Simulation summary

Al4 Fe1 Pd3 (P4/mmm) by SevenNet-0 (machine-learned potential) => volume 14 Å^3/atom
SnB2TiO6 (R-3), +0.8% biaxial strain in the (11-20) plane by r2SCAN meta-GGA => E_strained − E_unstrained 1.007 meV per atom, average in-plane normal stress (+ tensile, − compressive) 1.792 GPa
S2 Sn1 Te2 Ti1 (C2) by GGA-PBEsol => electron band mass 0.67 m_0
HfGaAl2 (I4/mmm) by HSE06 hybrid DFT => calculated bandgap energy 0.0 eV
As2Se3 (P-3m1) by LDA (VWN)+SOC => calculated bandgap energy 0.3 eV; vs experimental value: As2Se3 (amorphous): optical gap 1.8 eV (bulk glass)
KRbH2F4 (I422), at 2 GPa by HSE06 hybrid DFT => volume 14 Å^3/atom
Ag4 F5 Li1 (I4/m) by r2SCAN meta-GGA => lowest zone-center optical phonon frequency (negative if imaginary) -130.3 cm-1
Cs1 In1 O2 (R3m) by TM => volume 17 Å^3/atom
MgHgZn2Se4 (P-4m2) by HSE06 hybrid DFT => formation enthalpy -0.9 eV atom⁻¹
HfRuIr6 (P4/mmm) by MACE-MPA-0 (machine-learned potential) => bulk modulus B 325 GPa
Br3 H3 S3 Ti1 Zr2 (Cm) by r2SCAN+D3(BJ) => direction-averaged hole mass m_h (harmonic mean) 1.075 m_0, highest Γ-point phonon frequency of the simulation cell 1329 cm-1, formation energy referenced to the R3m phases of ZrSHBr and TiSHBr 13.30 meV per atom
laitakarite (Bi4Se3) (R-3m) by rVV10 => formation enthalpy -0.3 eV atom⁻¹
3R-Lu2CCl2 by N12-SX => calculated bandgap energy 1.4 eV
Cu1 Rh2 Ru1 Sc8 (I4/mmm) by GGA-PBEsol => formation enthalpy -0.4 eV atom⁻¹
C1 Ga1 Sc2 Ti1 (P4/mmm) by r2SCAN meta-GGA (remark: without LO-TO splitting) => maximum zone-center phonon frequency (no LO-TO splitting) 615 cm-1
Cu2HgSiSTe2Se (Cm), +2.4% shear strain between [001] and [010] by HISS => calculated minimum direct band gap 1.339 eV, E_strained − E_unstrained 1.290 meV per atom, τ_shear 0.705 GPa